Calculated properties

At the one-shot HSE06 on r²SCAN+rVV10 orbitals and geometries level, an antipolar o-ZrO2 (211) film (Pbca, freestanding, 5 cation layers thick) (indexed with a = 10.1 Å, b = 5.3 Å, c = 5.1 Å, 4 × (O → 2 F) per 91 Å² surface cell on each side) (remark: not checked against measurements) shows a surface energy γ (mean of both faces, relative to the crystal and free HF and H2O at 0 K) of -0.23 J/m², a relative energy (references: monoclinic P21/c bulk, free HF and free H2O, 0 K) of -11.7 meV per cation, an E_rel of the parent crystal (reference: bulk monoclinic P21/c) of 54.5 meV per cation, a total-energy change per oxygen atom of the bare film replaced by 2 F, with uptake of HF and release of H2O (exothermic if negative) of -1.961 eV and an ionisation energy minus that of the adsorbate-free film (taken from the bulk valence band edge, mean of both sides) of 0.86 eV.
According to r²SCAN+rVV10, a free-standing (211) film of 5 cation layers cut from antipolar orthorhombic (Pbca) HfO2 (indexed on a 10.0 × 5.2 × 5.0 Å cell, with 4 × (O replaced by NH) on each face per 89 Å² cell) (remark: not checked against measurements) has a surface energy γ (mean of both faces, relative to the crystal and free NH3 and H2O at 0 K) of 2.38 J/m², a relative energy (references: monoclinic P21/c bulk, free NH3 and free H2O, 0 K) of 689.9 meV per cation, an E_rel of the parent crystal (reference: bulk monoclinic P21/c) of 24.0 meV per cation and a formation energy per NH replacing one O of the pristine slab, using NH3 and producing H2O (negative if favorable) of 1.042 eV.
At the LDA on r²SCAN+rVV10 geometries level, a substrate-free Hf0.5Zr0.5O2 film 8 cation layers thick, cut parallel to the (100) plane of the tetragonal P42/nmc crystal (indices based on a 3.6 × 3.6 × 5.2 Å unit cell, layered Hf/Zr ordering, 3 adsorbed HF per face, 37 Å² surface cell) (remark: not checked against measurements; it may have no barrier to the lower form; only metastable) shows a surface energy γ (mean of both faces, relative to the crystal and free HF at 0 K) of -1.04 J/m² and an energy with respect to the bulk monoclinic (P21/c) phase and isolated HF at 0 K of -217.3 meV per cation.